Computed values

Bismuth replacing niobium (Bi(Nb)) (next to 3 C and 2 N) in VNb3C2N2 (#187) (16.7% Bi substitution) was studied in PBE, where its mean distance from the doped site to its 5 nearest neighbours equals 2.805 Å and its change in volume per atom equals 15.22 %. Within r²SCAN, niobium replacing tungsten (NbW) in ordered W0.5Mo0.5O3 (#99) (1 out of 4) (remark: doubtful: the cell's symmetry or starting geometry may have kept it from a lower structure) is found to have a mean distance from the doped site to its 5 nearest neighbours of 1.932 Å. Carbon replacing boron (CB) in yttrium hexaboride (#221) (16.7% C substitution) was studied in r²SCAN, where its mean distance from the doped site to its 5 nearest neighbours equals 1.640 Å and its change in volume per atom equals -3.275 %. Within PBEsol, chlorine replacing sulfur (ClS) in silver(I) sulfide (#63) (-2.4% biaxial strain in the (001) plane, 1/8 doping) is found to have a mean distance from the doped site to its 5 nearest neighbours of 2.813 Å and a change in volume per atom of 5.255 %.